Q: What does HSE06 hybrid DFT give for a neutral aluminum vacancy (V_Al) (next to 4 N) in Ga3Al3N5P (Cm) (supercell size: 36 atoms, reference: pure elements) (remark: doubtful: it includes the strain energy of another functional's geometry)?
A: The E_f is 8.29 eV.

Q: What does PET-OMat-S (machine-learned potential) give for an intermetallic TiGaAl(001) slab (I41/amd) (t_film = 6.0 Å)?
A: The surface energy σ is 1.58 J m-2.

Q: What does EAM (force field) give for intermetallic Fe2PtNi6 (C2/m)?
A: The Voigt–Reuss–Hill shear modulus is 64.85 GPa, the E_VRH is 173.6 GPa, the Poisson's ratio (Voigt–Reuss–Hill average) is 0.338, the longitudinal acoustic velocity (polycrystalline average) is 4.944 km/s, the aggregate shear-wave velocity VS is 2.445 km/s and the elastic-constant Debye temperature TD is 365.1 K.

Q: What does HSE06 hybrid DFT give for the (100) surface of Zr4N3 (I4/mmm) (6.8 Å film) (remark: doubtful: it includes the strain energy of another functional's geometry)?
A: The surface energy σ is 1.58 J m-2.

Task: estimate the DFT (PBEsol) result for the (001) face of europium hydride (EuH2) (Pnma) (t_film = 13.8 Å).
Answer: maximum local spin moment 6.617 μ_B

Q: What does r²SCAN+rVV10 give for copper incorporated on the tin sublattice (Cu_Sn) in SnGe5SeTe5 (Pm) (1 of 4 replaced) (remark: doubtful: it includes the strain energy of another functional's geometry)?
A: The substitutional energy is 0.56 eV.

Q: What does DFT (PBEsol) give for an intermetallic CaYCu2Ga4(110) slab (Amm2) (t_film = 3.6 Å)?
A: The surface energy σ is 1.18 J m-2.

Task: estimate the r²SCAN+D3(BJ) result for bismuth titanium oxide (Bi2Ti2O7) (C2/m) (remark: doubtful: it relaxed to a cell whose proportions differ from the given one's by over 8%).
Answer: E_form -2.41 eV/atom

Task: estimate the r²SCAN+D3(BJ)-ATM+SOC result for the (10-11) face of scandium hafnium nitride (Sc2Hf3N4) (P-3m1) (t_film = 10.8 Å).
Answer: average DOS within approximately ±0.2 eV of the Fermi level 0.317 states/eV per atom

Q: What does r²SCAN+rVV10 give for a sheet of FeTa2S6 (C2/m) (2 layers)?
A: The average DOS within approximately ±0.2 eV of the Fermi level is 0.161 states/eV per atom, the spin polarisation of the electronic states near the Fermi level is -16.39 % and the maximum local spin moment is 2.497 μ_B.

Task: estimate the DFT-LDA result for the (10-10) surface of Ca2Pd (P-62m) (20.5 Å film).
Answer: electron work function 1.76 eV

Task: estimate the DFT-LDA result for an intermetallic MnCuGa(11-20) slab (P63/mmc) (t_film = 8.2 Å).
Answer: average DOS within approximately ±0.2 eV of the Fermi level 0.739 states/eV per atom, spin polarisation of the electronic states near the Fermi level -44.46 % and maximum local spin moment 3.320 μ_B

Task: estimate the DFT (PBEsol) result for Sn substituting for Se in zinc-blende HgSe (F-43m) (25% Sn) (remark: doubtful).
Answer: net spin magnetisation per cell 0.464 μ_B and maximum local spin moment 0.082 μ_B

Task: estimate the DFT-LDA result for cobalt aluminum cadmium silicide (Co12Al11CdSi6) (P31m).
Answer: average DOS within approximately ±0.4 eV of the Fermi level 0.600 states/eV per atom

Task: estimate the r2SCAN meta-GGA result for W substituting for Hf in Hf2S (P-3m1) (1 in 18).
Answer: unit cell dimension a 3.422 angstrom, cell parameter along the c axis 5.641 angstrom, mean distance between the dopant and its 3 nearest neighbours 2.618 angstrom and per-atom volume change ΔV/V0 -1.268 %

Q: What does PET-MAD-S 1.6 (machine-learned potential) give for a neutral interstitial boron atom (B_i) in intermetallic TaMo2 (P-3m1) (36-atom simulation cell, Mo-rich chemical potentials)?
A: The E_f is 0.67 eV.